Simulation summary

We ran r2SCAN on P1 Sc2 Se1 (space group P6_3/mmc) and found that its formation energy is -1.88 eV per atom.

We ran HSE06+BSE on BS (space group P-3m1) (on the lattice of BSe) and found that its ground-state direct-exciton binding energy is 0.409 eV, its optical gap (lowest bright exciton) is 3.182 eV and its n_BSE(589 nm) is 2.638.

When Au1 Pd2 Sc2 Zn1 (space group Amm2) is calculated with PBEsol, the DOS within ~0.2 eV of EF is 0.458 states/eV per atom, the VRH shear modulus G is 45.67 GPa, the Young's modulus E in the Hill approximation is 122.6 GPa, the ν (Hill average) is 0.342, the isotropic aggregate VP is 4.504 km s⁻¹ and the polycrystalline transverse sound velocity is 2.206 km s⁻¹.

We ran LDA on Au9 Cd1 In2 (space group P-3m1) (remark: doubtful: it includes the strain energy of another functional's geometry) and found that its formation energy is -0.11 eV per atom.

When Cs2 S3 Si1 (space group C2/m) (-2.25% strain along [010], no Poisson relaxation) is calculated with LDA, the calculated electronic band gap is 2.75 eV.

We ran PBEsol on Cs1 H4 Tl1 Zn1 (space group I4mm) and found that its lowest zone-centre optic mode frequency (negative when imaginary) is -387.0 cm^-1, its ⟨ε∞⟩ is 7.041, its polarization-averaged long-wavelength refractive index is 2.654 and its extraordinary minus ordinary refractive index is -0.532.

We ran PBEsol on Sb2O2S (space group C2/c) and found that its me* is 0.40 m_0.

We ran PBEsol on Hg1 K2 Se2 (space group I4/mmm) and found that its ⟨ε∞⟩ is 3.708 and its polarization-averaged long-wavelength refractive index is 1.925.